Calculations on the (11-20) surface plane of RbZnP in P-6m2, #187 (6.1 Å thick layer) with DFT (LDA) yield an electron affinity of 2.8 eV. Calculations on the (010) surface plane of honeycomb lithium iridate (12.6 Å thick layer) with r2SCAN+rVV10 yield an electron affinity of 5.3 eV. With HSE06+D3(BJ), we obtain for a freestanding sheet of BiIn3Sb2Te9 in Cm, #8 (layer count 2) (remark: doubtful) an electron affinity of 4.9 eV. Calculations on the (110) surface plane of TlPS3 in Immm, #71 (20.5 Å thick layer) with optB88-vdW yield an electron affinity of 4.0 eV. Calculations on the (101) surface plane of Ra2TeH2 in I4/mmm, #139 (4.2 Å thick layer) with DFT-HSE06 yield an electron affinity of 1.0 eV. With DFT (LDA), we obtain for the (110) surface plane of InGaSb2 in Pmc21, #26 (3.9 Å thick layer) an electron affinity of 3.9 eV. Calculations on the (11-20) surface plane of Al4AsSb3 in P3m1, #156 (10.6 Å thick layer) with DFT-HSE06 yield an electron affinity of 3.7 eV. With sX-LDA, we obtain for the (001) surface plane of BaMgO2 in Pnma, #62 (12.0 Å thick layer) an electron affinity of 1.9 eV. With DFT-r2SCAN, we obtain for the (100) surface of MgCd4S3Te2 in I-4m2 (4.3 Å film) an electron affinity of 3.7 eV. Calculations on a freestanding sheet of mercury(II) selenide in Pnma, #62 (layer count 3) with rVV10 yield an electron affinity of 5.0 eV. Calculations on the (001) surface plane of Cu4ZrS4 in I-42m, #121 (21.4 Å thick layer) with DFT-r2SCAN yield an electron affinity of 4.5 eV. Calculations on the (001) surface of CaGeO3 in C2/c (8.0 Å film) with DFT-PBEsol yield an electron affinity of 3.7 eV. Calculations on a sheet of GeRhTe3 in R-3 (3 layers) with rMS-RPBEl yield an electron affinity of 4.3 eV. With DFT-PBEsol, we obtain for the (100) surface plane of FrGaP in Immm, #71 (7.7 Å thick layer) an electron affinity of 2.6 eV. Calculations on the (001) surface plane of IrInO4 in P2/c, #13 (10.6 Å thick layer) with DFT-HSE06 (remark: doubtful) yield an electron affinity of 6.2 eV. Calculations on the (100) surface plane of CsK4H5 in C2/m, #12 (11.7 Å thick layer) with r2SCAN+SOC yield an electron affinity of 0.9 eV. Calculations on the (11-20) surface plane of RbNaTeBr6 in P312, #149 (14.7 Å thick layer) with DFT-HSE06 yield an electron affinity of 4.5 eV. With PBEsol+D3, we obtain for the (11-20) surface plane of Cd2ZnSe3 in P3m1, #156 (8.4 Å thick layer) an electron affinity of 4.3 eV. Calculations on a neutral Bi vacancy (5-fold site) in a sheet of Bi2Te3 (30-atom cell) with DFT-PBEsol yield an electron affinity of 4.3 eV. With DFT-PBEsol, we obtain for the (110) surface plane of SrAuBiSe3 in P21/m, #11 (10.8 Å thick layer) an electron affinity of 4.3 eV. With DFT (LDA), we obtain for the (010) surface plane of dicadmium stannate in C2/m, #12 (8.2 Å thick layer) an electron affinity of 5.4 eV. With DFT-PBEsol, we obtain for the (11-20) surface of RbMgCrBr6 in P312 (13.3 Å film) an electron affinity of 5.3 eV. Calculations on the (100) surface of Pb4SnTe5 in Immm (9.1 Å film) with DFT-PBEsol yield an electron affinity of 3.9 eV. Calculations on the (100) surface plane of Cd5S2Se3 in C2, #5 (14.2 Å thick layer) with DFT-r2SCAN yield an electron affinity of 4.9 eV. Calculations on the (10-11) surface of BaZn2Sb2 in P-3m1 (10.5 Å film) with r2SCAN+SOC yield an electron affinity of 3.2 eV. Calculations on the (010) surface plane of InGa4PAs4 in Imm2, #44 (4.0 Å thick layer) with DFT-PBEsol yield an electron affinity of 3.8 eV. Calculations on the (001) surface of GdVO4 in I41/a (5.6 Å film) with DFT-r2SCAN yield an electron affinity of 3.9 eV. Calculations on the (100) surface of MgHgTe2 in Pmn21 (11.5 Å film) with DFT-HSE06 yield an electron affinity of 3.8 eV. Calculations on a sheet of InSb3STe5 in Cm (1 layer) with vdW-DF3-opt2 (remark: doubtful) yield an electron affinity of 4.9 eV. Calculations on the (10-10) surface plane of ZnPbF6 in R-3, #148 (4.6 Å thick layer) with vdW-DF3-opt2 yield an electron affinity of 8.4 eV. With HSE06+D3, we obtain for a freestanding sheet of Hf3Zr2S9Te in Cm, #8 (1-layer-thick film) an electron affinity of 4.9 eV. With N12, we obtain for the (11-20) surface plane of YAlCO in R-3m, #166 (8.6 Å thick layer) an electron affinity of 2.2 eV.